cubic CaMn4P12 in #204 was studied in r2SCAN, where its Im ε_inter at ħω = 3 eV equals 20 and its Im ε_inter at ħω = 5 eV equals 16.

orthorhombic La2Ir5Ga4 in #69 was studied in r2SCAN, where its Im ε_inter at ħω = 0.5 eV equals 87, its Im ε_inter at ħω = 0.75 eV equals 69, its Im ε_inter at ħω = 1 eV equals 39, its Im ε_inter at ħω = 1.25 eV equals 28, its Im ε_inter at ħω = 1.5 eV equals 19 and its Im ε_inter at ħω = 2 eV equals 13.

Ti2MoSn in Cmcm was studied in r2SCAN, where its Im ε_inter at ħω = 3 eV equals 21 and its Im ε_inter at ħω = 5 eV equals 9.2.

Within r2SCAN, monoclinic SrNiSn in #12 is found to have an Im ε_inter at ħω = 3 eV of 8.8 and an Im ε_inter at ħω = 5 eV of 5.4.

hexagonal Ho5Ge3C in #193 was studied in r2SCAN, where its Im ε_inter at ħω = 0.5 eV equals 24, its Im ε_inter at ħω = 0.75 eV equals 16, its Im ε_inter at ħω = 1 eV equals 24, its Im ε_inter at ħω = 1.25 eV equals 28, its Im ε_inter at ħω = 1.5 eV equals 17 and its Im ε_inter at ħω = 2 eV equals 13.

orthorhombic Ca3Ni3Zn8 in #71 was studied in r2SCAN, where its Im ε_inter at ħω = 3 eV equals 9.0 and its Im ε_inter at ħω = 5 eV equals 3.6.

Nb6MoRh in I4/mmm was studied in r2SCAN, where its Im ε_inter at ħω = 3 eV equals 21 and its Im ε_inter at ħω = 5 eV equals 15.

Within r2SCAN+rVV10, Ca4La2Bi3O2 in I4/mmm is found to have an Im ε_inter at ħω = 0.5 eV of 2.8, an Im ε_inter at ħω = 0.75 eV of 0.80, an Im ε_inter at ħω = 1 eV of 0.84, an Im ε_inter at ħω = 1.25 eV of 0.52, an Im ε_inter at ħω = 1.5 eV of 1.1 and an Im ε_inter at ħω = 2 eV of 3.3.

TiMoZn4 in F-43m was studied in r2SCAN, where its Im ε_inter at ħω = 0.5 eV equals 67, its Im ε_inter at ħω = 0.75 eV equals 44, its Im ε_inter at ħω = 1 eV equals 44, its Im ε_inter at ħω = 1.25 eV equals 28, its Im ε_inter at ħω = 1.5 eV equals 26 and its Im ε_inter at ħω = 2 eV equals 25.

Sc2AuGa in P4/mmm was studied in r2SCAN, where its Im ε_inter at ħω = 3 eV equals 13 and its Im ε_inter at ħω = 5 eV equals 9.2.

Within r2SCAN, trigonal Hf2Ni6Ga in #164 is found to have an Im ε_inter at ħω = 0.5 eV of 82, an Im ε_inter at ħω = 0.75 eV of 52, an Im ε_inter at ħω = 1 eV of 39, an Im ε_inter at ħω = 1.25 eV of 33, an Im ε_inter at ħω = 1.5 eV of 32 and an Im ε_inter at ħω = 2 eV of 24.

orthorhombic Zr2Rh2Ga in #71 was studied in r2SCAN, where its Im ε_inter at ħω = 0.5 eV equals 57, its Im ε_inter at ħω = 0.75 eV equals 44, its Im ε_inter at ħω = 1 eV equals 35, its Im ε_inter at ħω = 1.25 eV equals 26, its Im ε_inter at ħω = 1.5 eV equals 24 and its Im ε_inter at ħω = 2 eV equals 16.

tetragonal La2IrGa8 in #123 was studied in r2SCAN, where its Im ε_inter at ħω = 0.5 eV equals 60, its Im ε_inter at ħω = 0.75 eV equals 46, its Im ε_inter at ħω = 1 eV equals 41, its Im ε_inter at ħω = 1.25 eV equals 41, its Im ε_inter at ħω = 1.5 eV equals 32 and its Im ε_inter at ħω = 2 eV equals 22.

hexagonal NaBa3Ru2O9 in #194 was studied in r2SCAN, where its Im ε_inter at ħω = 3 eV equals 4.0 and its Im ε_inter at ħω = 5 eV equals 1.1.

tetragonal Ti3Ni12Sb in #123 was studied in r2SCAN, where its Im ε_inter at ħω = 0.5 eV equals 22, its Im ε_inter at ħω = 0.75 eV equals 55, its Im ε_inter at ħω = 1 eV equals 38, its Im ε_inter at ħω = 1.25 eV equals 47, its Im ε_inter at ħω = 1.5 eV equals 55 and its Im ε_inter at ħω = 2 eV equals 37.

Within r2SCAN, Hf2ZrAu6 in C2/m is found to have an Im ε_inter at ħω = 0.5 eV of 51, an Im ε_inter at ħω = 0.75 eV of 35, an Im ε_inter at ħω = 1 eV of 25, an Im ε_inter at ħω = 1.25 eV of 21, an Im ε_inter at ħω = 1.5 eV of 19 and an Im ε_inter at ħω = 2 eV of 18.

Within r2SCAN, tetragonal TaRhPd6 in #139 is found to have an Im ε_inter at ħω = 3 eV of 17 and an Im ε_inter at ħω = 5 eV of 6.0.

Eu5Sn2As6 in Pbam was studied in r2SCAN+rVV10, where its Im ε_inter at ħω = 3 eV equals 12 and its Im ε_inter at ħω = 5 eV equals 9.8.

Within r2SCAN, orthorhombic CaPdZn2Si in #44 is found to have an Im ε_inter at ħω = 0.5 eV of 49, an Im ε_inter at ħω = 0.75 eV of 25, an Im ε_inter at ħω = 1 eV of 25, an Im ε_inter at ħω = 1.25 eV of 20, an Im ε_inter at ħω = 1.5 eV of 19 and an Im ε_inter at ħω = 2 eV of 12.

Within r2SCAN, Ba2Ni4Ga3Si in P-4m2 is found to have an Im ε_inter at ħω = 0.5 eV of 45, an Im ε_inter at ħω = 0.75 eV of 39, an Im ε_inter at ħω = 1 eV of 28, an Im ε_inter at ħω = 1.25 eV of 20, an Im ε_inter at ħω = 1.5 eV of 20 and an Im ε_inter at ħω = 2 eV of 12.

Ca2Pt2In in Immm was studied in r2SCAN, where its Im ε_inter at ħω = 3 eV equals 9.5 and its Im ε_inter at ħω = 5 eV equals 5.4.

L12 LuAl3 was studied in r2SCAN, where its Im ε_inter at ħω = 0.5 eV equals 4.5, its Im ε_inter at ħω = 0.75 eV equals 6.9, its Im ε_inter at ħω = 1 eV equals 12, its Im ε_inter at ħω = 1.25 eV equals 16, its Im ε_inter at ħω = 1.5 eV equals 16 and its Im ε_inter at ħω = 2 eV equals 34.

Within r2SCAN, Sr2Rh4PdSn3 in P-4m2 is found to have an Im ε_inter at ħω = 0.5 eV of 66, an Im ε_inter at ħω = 0.75 eV of 52, an Im ε_inter at ħω = 1 eV of 39, an Im ε_inter at ħω = 1.25 eV of 27, an Im ε_inter at ħω = 1.5 eV of 22 and an Im ε_inter at ħω = 2 eV of 15.

Ag5F2 in C2/m was studied in r2SCAN, where its Im ε_inter at ħω = 0.5 eV equals 1.3, its Im ε_inter at ħω = 0.75 eV equals 1.3, its Im ε_inter at ħω = 1 eV equals 12, its Im ε_inter at ħω = 1.25 eV equals 8.8, its Im ε_inter at ħω = 1.5 eV equals 4.4 and its Im ε_inter at ħω = 2 eV equals 6.4.